Simulation summary

HSE06+D3(BJ) gives Si(C) (site 2 of 2) in C3N (space group Cmmm) (substitution level 1/24) (remark: doubtful: the cell isn't fully relaxed) a calculated energy gap between occupied and unoccupied states of 0.185 eV. PBEsol gives the (11-20) surface of In2PAs (space group P-6m2) (9.7 Å film) (remark: doubtful) a D(E) averaged from about 0.2 eV below to about 0.2 eV above E_F of 0.397 states/eV per atom. HSE06+D3(BJ) gives Br(O) in O1-nickel dioxide (space group P-3m1) (x_Br = 16.7%) a calculated energy gap between occupied and unoccupied states of 0.000 eV, a total spin moment per cell of 1 μB and a largest local magnetic moment (spin contribution) of 0.602 μB. PBEsol gives neutral v(Ag) in Cu2Ag (space group I4/mmm) (27 atoms per supercell) a D(E) averaged from about 0.4 eV below to about 0.4 eV above E_F of 0.298 states/eV per atom. PBEsol gives a (10-11) slab of Mo2W3Ta2 (≈11-Å-thick layer with the outermost Ta substituted by Al, indices in the ordered crystal's lattice basis) a mean nearest-neighbour distance of 2.641 Å, a vertical height h between the lowest and highest atoms of 10.45 Å and a distance from a substituted site to the nearest host atom in the film of 2.592 Å. LDA predicts that the Y2SrF8 (0 0 1) surface (space group C2) (10.3 Å thick film) (remark: doubtful: it includes the strain energy of another functional's geometry) has a surface energy per unit area of 0.74 J/m². PBEsol gives ZnRuLaSr2BaO8 (space group Amm2) a net magnetic moment μ of 0.21 μB per atom. PET-OMat-S (machine-learned potential) predicts that In2ZnSc (space group Cmcm) (remark: without LO-TO splitting) has a highest optical phonon frequency at Γ of 204 cm^-1. MS0 gives the InRhLa (10-10) surface (space group P-62m) (6.5 Å thick film) a calculated band gap of 0.00 eV. r²SCAN predicts that Ge(P) (site 3 of 3) in Al2In3P3Sb2 (space group Cm) (substitution level 1/9) has a lattice constant a of 14.16 Å, a lattice parameter b of 4.186 Å, a unit-cell parameter c of 10.40 Å, an average distance from the dopant site to its 4 nearest neighbors of 2.523 Å and a change in average atomic volume of 0.697 %. LDA gives the (100) surface of MgPdGa (space group Pnma) (8.7 Å film) an E_vac − E_F of 3.59 eV. HSE06 predicts that the W5Ta4 (10-10) surface (space group P-3m1) (11.7 Å thick film) has a D(E) averaged from about 0.2 eV below to about 0.2 eV above E_F of 0.638 states/eV per atom.